{"formula": "manganese tetrafluoride (MnF4)", "sg": "I41md, tetragonal", "xc": "r²SCAN+U", "crystal density [g/cm3]": 3.81, "E_hull (compound itself excluded from the hull) [meV per atom]": -103}
{"formula": "Co-Ir-Sn compound Co2IrSn", "sg": "P3m1, trigonal", "xc": "r2SCAN", "remark": "the magnetic order is undecided", "total magnetic moment per atom [μ_B/atom]": 0.97}
{"formula": "InGa2AlO6", "sg": "Pna21", "xc": "r2SCAN", "E_f [eV per atom]": -2.29}
{"formula": "GaSc2Fe4MnY8O24", "sg": "P21/c, monoclinic", "xc": "a test of r²SCAN's magnetic order (no splitting calculated)", "remark": "not an altermagnet", "mean AM spin splitting at the HSE06 level [eV]": 0.000}
{"formula": "nickel gallium oxide NiGaO3", "sg": "R3, rhombohedral", "xc": "r²SCAN+U", "crystal density [g/cm3]": 6.25, "E_hull (compound itself excluded from the hull) [meV per atom]": 73}
{"formula": "scandium selenite (Sc2(SeO3)3)", "sg": "P63/m, hexagonal", "xc": "HSE06", "calculated E_g [eV]": 5.78}
{"formula": "CdAg2GeO4", "sg": "C2/m, monoclinic", "xc": "r2SCAN", "E_f [eV per atom]": -1.05}
{"formula": "silver aluminum sulfide Ag5AlS4", "sg": "P21, monoclinic", "xc": "r²SCAN+rVV10", "calculated E_g [eV]": 0.51}
{"formula": "nickel scandium oxide NiSc2O5", "sg": "P-1, triclinic", "xc": "HSE06", "calculated E_g [eV]": 1.92}
{"formula": "zirconium vanadium oxide ZrV2O6", "sg": "Pbca, orthorhombic", "xc": "r²SCAN+U", "remark": "the magnetic order is undecided", "total magnetic moment per atom [μ_B/atom]": 0.22}
{"formula": "Mg-Au-Al compound Mg3Au2Al5", "sg": "C2, monoclinic", "xc": "r2SCAN", "total magnetic moment per atom [μ_B/atom]": 0.00}
{"formula": "(0001) epsilon-Fe3Ge surface", "xc": "r2SCAN", "E_surf [J/m²]": 1.64}
{"formula": "niobium vanadium nitride Nb3VN4", "sg": "P63/mmc, hexagonal", "xc": "r2SCAN", "mean atomic volume [Å3/atom]": 10.4}
{"formula": "barium iridium sulfide Ba2Ir2S5", "sg": "P-1, triclinic", "xc": "r2SCAN", "crystal density [g/cm3]": 5.85, "E_hull (compound itself excluded from the hull) [meV per atom]": 99, "cohesive energy [eV per atom]": 4.95}
{"formula": "Fe-Co-Pd-Pt compound FeCoPd2Pt2", "sg": "Amm2, orthorhombic", "xc": "r2SCAN", "rigidity modulus [GPa]": 85, "elastic modulus (E) [GPa]": 225}
{"formula": "ytterbium silicide Yb2Si", "sg": "Fm-3m, cubic", "xc": "r2SCAN", "mean atomic volume [Å3/atom]": 28.0}
{"formula": "Ta4TiSe5S3", "sg": "P63mc, hexagonal", "xc": "r²SCAN+rVV10", "remark": "the magnetic order is undecided", "total magnetic moment per atom [μ_B/atom]": 0.00}
{"formula": "Sc3PtZn2", "sg": "P-3m1", "case": "(11-20) surface", "xc": "r2SCAN", "work function φ [eV]": 3.85}
{"formula": "AgPdNbO4", "sg": "Pca21", "xc": "r2SCAN", "total magnetic moment per atom [μ_B/atom]": 0.00}
{"formula": "Ni2GeS4", "sg": "Pnma, orthorhombic", "xc": "r²SCAN+rVV10", "mean atomic volume [Å3/atom]": 17.2}
{"formula": "YAuF6", "sg": "P4/ncc", "xc": "r²SCAN+rVV10", "crystal density [g/cm3]": 6.33, "E_hull (compound itself excluded from the hull) [meV per atom]": 13, "cohesive energy [eV per atom]": 4.53}
{"formula": "Ti2Cr2La3Sr2N10", "sg": "I4/mmm, tetragonal", "xc": "PBEsol+DMFT at 600 K", "smaller of the magnetic-ion shares of the valence and conduction band edge states in DMFT, taken as 0 when no gap exists or a wide band sets it [%]": 0.00}
{"formula": "InMoO3", "sg": "Pc", "xc": "r2SCAN", "total magnetic moment per atom [μ_B/atom]": 0.00}
{"formula": "magnesium niobium silicide MgNb2Si", "sg": "P42/n, tetragonal", "xc": "r2SCAN", "total magnetic moment per atom [μ_B/atom]": 0.00}
{"formula": "GeTa2Te6", "sg": "C2/m", "xc": "r²SCAN+rVV10", "total magnetic moment per atom [μ_B/atom]": 0.00}
{"formula": "Cs10Rb2TiPb5Sn3S4", "sg": "P-1", "xc": "r²SCAN+rVV10", "E_f [eV per atom]": -0.81}
{"formula": "bixbyite yttrium oxide", "xc": "HSE06", "calculated E_g^dir [eV]": 5.68, "calculated band-gap energy (incl. SOC) [eV]": 5.65, "expt.": "band gap 5.6 eV (approximate value), band gap 5.8 eV"}
{"formula": "GeRuO4", "sg": "Cmmm", "case": "no spin", "xc": "r2SCAN", "crystal density [g/cm3]": 6.59, "cohesive energy [eV per atom]": 4.97, "DOS at E_F [per eV per atom]": 0.382}
{"formula": "yttrium niobium carbide YNb3C3", "sg": "Cm, monoclinic", "xc": "PBEsol", "calculated E_g [eV]": 0.00}
{"formula": "GaSnF7", "sg": "C2221", "xc": "r²SCAN+U+rVV10", "total magnetic moment per atom [μ_B/atom]": 0.00}
{"formula": "Fe3Pd5", "sg": "Cmmm", "xc": "r2SCAN", "r²SCAN-calculated μ_0M_s [T]": 1.19, "μ0H_a (r2SCAN, self-consistent) [T]": 0.4, "upper bound on the magnetic energy product calculated self-consistently with r²SCAN [kJ/m³]": 244, "self-consistent magnetic hardness factor κ at the r2SCAN level": 0.40}
{"formula": "LiSbF6", "sg": "R-3", "xc": "derived from diffusion Monte Carlo on cohesion (with LDA's fixed nodes) and from the RPA on formation and cohesion (on r²SCAN's orbitals)", "RPA underestimate of E_coh [eV per atom]": 0.29}